First-principles data

r2SCAN+D4 predicts that CsInO2 (space group R-3m) has a ΔEf of -1.67 eV/atom.
optB88-vdW predicts that InCu2O4 (space group I41/a) has a calculated VBM–CBM gap of 0.00 eV.
HISS+SOC predicts that ZnAl2GeO6 (space group R3) (remark: without LO-TO splitting) has a highest optical phonon frequency at Γ of 768 1/cm.
r2SCAN meta-GGA gives ordered Zr0.5Ti1.5Mo3Cr (space group R3m) (using the Hf3ZrMo6Cr2 cell parameters) a DOS near EF (about ±0.4 eV) of 0.676 states/eV per atom.
DFT (PBEsol) gives AuLaGe2 (space group R-3m) a lowest zone-center optical phonon frequency (negative if imaginary) of 91.55 1/cm, a basal-plane ρe-ph at 300 K of 24.52 uOhm cm, a phonon resistivity ρph parallel to c at T = 300 K of 33.56 uOhm cm, an EPC constant λ of 0.239 and an electronic mean free path at T = 300 K of 12.59 nm.
DFT-LDA predicts that CaRbCsF4 (space group I4mm) has a volume of 18.9 A^3/atom.
DFT (PBEsol) predicts that TlYGeCl6 (space group P312) has a Debye characteristic temperature from elastic data of 137.6 K.
PET-OMAD-S (machine-learned potential) gives TiYB4 (space group Pmmm) a shear sound speed (polycrystalline) of 5.906 km/s and a Debye characteristic temperature from elastic data of 894.5 K.
HSE06 hybrid DFT predicts that InGa3P2Sb2 (space group Amm2) has a lowest zone-center optical phonon frequency (negative if imaginary) of 50.38 1/cm.
HSE06 hybrid DFT predicts that CuTa5 (space group Cmmm) has a Debye characteristic temperature from elastic data of 267.0 K.
r2SCAN meta-GGA gives rock salt CrC (+1.6% biaxial strain parallel to (110)) a calculated VBM–CBM gap of 0.00 eV.
DFT-LDA predicts that KLi2F3 (space group Immm) (+1.6% biaxial strain in the (010) plane, other dimensions held) has a calculated VBM–CBM gap of 6.71 eV.